DFT results

gallium aluminum arsenide GaAl2As3 [#9], hole transport | HSE06 + spin-orbit coupling | (S²σ/τ)_max at T = 300 K: 8.8 ×10¹⁰ W/(m K² s) | (S²σ/τ)_max at T = 600 K: 33 ×10¹⁰ W/(m K² s) | (S²σ/τ)_max at T = 900 K: 63 ×10¹⁰ W/(m K² s)